First-principles data

Task: estimate the r2SCAN+rVV10 result for a (111) superlattice of rock-salt SrO and BaO (2 and 2 cation planes in turn, stress-free) (remark: not checked against measurements).
Answer: energy of mixing from 0.5 NaCl-type SrO + 0.5 NaCl-type BaO 45.3 meV per formula unit